Computed values

crystal & space group & case & method & result \\
\hline
silver aluminum sulfide & P-4m2 & - & r2SCAN, averaged at 300 K & mean hole mass 1.67 mₑ \\
Zr$_2$SnN & P6$_3$/mmc & - & DFT (r2SCAN) & formation energy -1.22 eV/atom \\
BaAl$_4$O$_7$ & Pnma & - & r2SCAN+rVV10 & volume 13.2 Å³/atom \\
LuAgMgS3 & P3m1 & - & DFT (r2SCAN) & calculated Kane energy of the transition across the least direct gap 0.00 eV \\
ruthenium tetroxide & I-43m & spin-restricted & r2SCAN+rVV10 & volume 16.4 Å³/atom \\
LaCuSn$_2$ & Cmcm & - & DFT (r2SCAN) & density 7.46 g/cm³; energy above competing phases 2 meV/atom; cohesive energy 4.19 eV/atom; states at Fermi level 0.25 per eV per atom \\
LiSrAs & Pnma & - & DFT (r2SCAN) & hole mass in the heaviest direction 0.99 mₑ; holes' distance to the next band at their edge 0.11 eV; electrons' least distance to the next band, among the states near their edge 0.42 eV; holes' least distance to the next band, among the states near their edge 0.04 eV; mean mass of the heavier carrier in r2SCAN 0.50 mₑ \\
HgCrF$_8$ & P-1 & - & the Bethe-Salpeter equation (on r2SCAN's bands) & binding energy of the lowest singlet exciton by the Bethe-Salpeter equation 0.315 eV; height of the lowest singlet exciton above the lowest triplet 65.8 meV \\
Ba2CaTeO6 & Fm-3m & - & hybrid DFT (HSE06) & calculated band gap 5.36 eV \\
Sn2SeI2 & R-3m & - & r2SCAN+rVV10 & static dielectric constant 94.5 \\
TlCuI2 & I-4m2 & - & r2SCAN+rVV10 & hole mass in the heaviest direction 2.00 mₑ; holes' distance to the next band at their edge 0.00 eV; electrons' least distance to the next band, among the states near their edge 0.56 eV; holes' least distance to the next band, among the states near their edge 0.00 eV \\
TlTi$_2$(PO$_4$)$_3$ & R-3c & - & r2SCAN+rVV10 & density 4.13 g/cm³; energy above competing phases -18 meV/atom; cohesive energy 5.86 eV/atom \\